DFT results

[r2SCAN+rVV10] methyl-functionalized amorphous SiO2 (model of SiOCH) with 2.8 Si-CH3/nm² and 1.4 OH/nm², reaction Ru(cymene)(chd) → Ru(cymene)* + chd (Ru(cymene)(chd) = (1,3-cyclohexadiene)(p-cymene)ruthenium), 1.45 nm² cell (remark: one patch of a glass that a learned potential made; the slab may have a lower form): partial charge of the reacting O atom at the transition state from Bader analysis = -1.46 e, partial charge of the reacting Ru atom at the transition state from Bader analysis = 0.57 e